Calculated properties

bare monoclinic ZrO2(-111), reaction TiCl4 → TiCl3* + Cl* (dissociative adsorption), 1.33 nm² cell by r2SCAN+rVV10 (remark: charges from the smooth valence density) -> Bader charge of the reacting Zr atom at the transition state 2.66 e, Bader charge of the reacting O atom at the transition state -1.16 e, Bader charge of the reacting Ti atom at the transition state 2.13 e, Bader charge of the reacting Cl atom at the transition state -0.69 e